Computed values

Compound & Space group & Case & Method & Remark & Result \\
\hline
amorphous In-Ga-Zn-O (In:Ga:Zn = 10:1:1) & - & H atom (neighbours Zn at 1.83 Å (which has 5 O), In at 2.44 Å (5 O); nearest O at 2.24 and 2.49 Å) with the most spin in its sphere at interstitial H (charge 0; as H on metal; nearest metals Zn at 1.8 Å, In at 2.4 Å, Ga at 2.7 Å, In at 3.0 Å and Ga at 3.1 Å) & HSE06 on r²SCAN geometries & a learned potential made the glass; this form is never the stable one in HSE06 & A_iso(¹H) 1073 MHz; smallest-magnitude principal value of the ¹H hyperfine tensor 1069 MHz; A_mid(¹H) (hyperfine principal value of intermediate magnitude) 1074 MHz; principal hyperfine parameter Aii of ¹H (largest in magnitude) 1077 MHz \\
ZB InP & - & defect pair of H at an interstitial site and a P-site vacancy, ground-state structure at each charge state q & hybrid DFT (HSE06) & - & lowest eigenvalue of the elastic dipole tensor in charge state +2, with the Fermi level at the VBM (positive for lattice expansion) 4.9 eV; elastic dipole tensor, middle principal component, q = +2, EF at VBM, positive if the defect expands the lattice 6.4 eV; largest principal value of the elastic dipole tensor in charge state +2 with the Fermi level at the VBM (positive for lattice expansion) 6.4 eV \\
quartz (SiO2) & P3221 & defect pair of F at an interstitial site and a F dopant on an O site, q = -1, S = 1/2, approximately C1 symmetry & DD-PBE0 on HSE06 geometries & this charge is never the stable one & total spin population on the F atoms 0.16 electrons; total spin population on the O atoms 0.21 electrons; total spin population on the Si atoms 0.63 electrons \\
transition state of the gas-phase reaction MoH2Cp2 + cyclo[OSiH2OSiH2] → MoH(OSiH2OSiH3)Cp2 & - & singlet path; second reactant: a molecular model of a siloxane ring of two Si; surface modeled: silica & ωB97X-D3(BJ) & - & r(Mo–H) for the bond being broken 2.17 Å; Mayer bond order for the Mo-H bond being cleaved 0.23; r(Si–O) for the bond being broken 2.55 Å; Mayer bond order for the Si-O bond being cleaved 0.16; length of the forming Mo–O bond 2.73 Å; Mayer bond order of the developing molybdenum–oxygen bond 0.20 \\
atomic N adsorbed on bare AlN(10-10) & - & coverage 1.08 per nm² & HSE06-D3//r²SCAN+rVV10 & not checked against measurements & adsorption energy (negative if bound) -2.64 eV; adsorption energy per half N2 molecule consumed, free N2 as reference 2.27 eV \\
a 5-layer stack of WSe2 in AbA CaC AcA CaC AcA stacking & - & sites lettered from the bottom, anions in capitals & rev-vdW-DF2 with spin-orbit coupling & not checked against measurements & CBM at 0.56 of Γ→K vs. vacuum (top surface) -4.091 eV; contribution of layer 1 from the bottom to the conduction band minimum 10 %; contribution of layer 2 from the bottom to the conduction band minimum 31 %; contribution of layer 3 from the bottom to the conduction band minimum 22 %; contribution of layer 4 from the bottom to the conduction band minimum 30 %; contribution of layer 5 from the bottom to the conduction band minimum 7 % \\
amorphous Ga-Zn oxide (Ga:Zn = 2:1) & - & O atom (bonded to 3 Ga; 3.06 Å from the defect) at an O vacancy holding two H (charge +2; as one H on metal and a hydroxyl; the missing O was bonded to 3 Ga; nearest metals Ga at 1.6 Å, Ga at 2.0 Å, Ga at 2.3 Å, Zn at 3.1 Å and Ga at 3.2 Å) & DFT (r2SCAN) & not checked against measurements; a learned potential made the glass; without the cell's charged background, about 0.2 eV higher per unit of positive charge; with the core hole its sign may differ & initial-state ΔBE(O 1s) vs. the O mean in the defect-free film 0.64 eV; O 1s binding energy shift in the initial-state approximation, relative to the same atom without the defect 0.21 eV \\
amorphous Ga2O3 & - & O atom (of a hydroxyl; neighbours Ga at 1.85 Å (which has 4 O), Ga at 1.94 Å (5 O); H at 1.008 Å; 1.01 Å from the defect) at interstitial H (charge +1; as a hydroxyl; nearest metals Ga at 2.2 Å, Ga at 2.3 Å, Ga at 2.6 Å, Ga at 2.9 Å and Ga at 2.9 Å) & HSE06 on r²SCAN geometries & such values missed their lab check; a learned potential made the glass; includes a lasting rearrangement of the glass & ¹⁷O QCC (C_Q) 4.77 MHz; EFG asymmetry parameter η 0.60 \\
amorphous In-Ga-Zn-O (In:Ga:Zn = 4:2:3) & - & In atom (bonded to 5 O; 3.10 Å from the defect) at interstitial H (charge +1; as a hydroxyl; nearest metals Zn at 2.5 Å, In at 2.6 Å, In at 2.9 Å, In at 3.1 Å and Ga at 3.2 Å) & DFT (r2SCAN) & not checked against measurements; a learned potential made the glass; without the cell's charged background, about 0.2 eV higher per unit of positive charge; with the core hole its sign may differ & initial-state ΔBE(In 1s) vs. the In mean in the defect-free film 0.67 eV; In 1s binding energy shift in the initial-state approximation, relative to the same atom without the defect 0.49 eV \\
shorted metal-ferroelectric-metal structure of Pca2_1 Hf0.5Zr0.5O2(001) with O-terminated RuO2(100) as top and bottom electrodes & - & 8 cation planes thick, ordered alloy, rutile RuO2 strained to fit the film, abrupt single-domain model, polarization counted from cubic fluorite, polarized from bottom to top, with one O moved from the film's outermost layer into the electrode at the top interface, one per 79 Å², neutral cell, planes counted from the interface that the polarization points away from & r²SCAN+rVV10 & not checked against measurements; the moved atom left the layer that it was put in; the defect is spread over several sites; the film became distorted at an interface & electronic density of states D(EF) in cation layer 1 0.051 per eV per cation; electronic density of states D(EF) in cation layer 2 0.0029 per eV per cation; electronic density of states D(EF) in cation layer 3 0.00041 per eV per cation; electronic density of states D(EF) in cation layer 4 3e-05 per eV per cation; electronic density of states D(EF) in cation layer 5 8.5e-06 per eV per cation; electronic density of states D(EF) in cation layer 6 7.8e-05 per eV per cation \\
CH3N(CH2)CH3* on Cu(111) & - & - & rev-vdW-DF2 & - & Bader net charge Q_ads 0.13 e; adsorption-induced work function shift Δφ for a surface area of 0.9 nm² per adsorbate -1.15 eV; highest adsorbate normal-mode frequency (harmonic approximation) 3094 cm^-1 \\
AlCl2* on Mo(321) & - & - & rev-vdW-DF2 & some starts fell apart, so it may be short-lived & Bader net charge Q_ads -0.23 e; adsorption-induced work function shift Δφ for a surface area of 1.11 nm² per adsorbate 0.08 eV; highest adsorbate normal-mode frequency (harmonic approximation) 340 cm^-1 \\